Computed values

We ran EAM (force field) on Ta4W5 (P-3m1) (remark: without LO-TO splitting) and found that its highest optical phonon frequency at Γ is 187 cm⁻¹. When Bi replacing Se (BiSe) in Zn3S2Se (P-4m2) (1 in 8) is calculated with DD-RSH-CAM, the calculated occupied-unoccupied gap is 0.000 eV and the maximum site-projected spin moment is 0.264 Bohr magnetons. We ran BEEF-vdW on the Ca2PtPd(110) surface (Fm-3m) (7.3 Å film) and found that its workfunction is 3.54 eV. When Br substituting for S in WC-type HfS (P-6m2) (1 in 18) is calculated with r2SCAN+SOC (remark: doubtful: it includes the strain energy of another functional's geometry), the substitutional energy is 3.25 eV.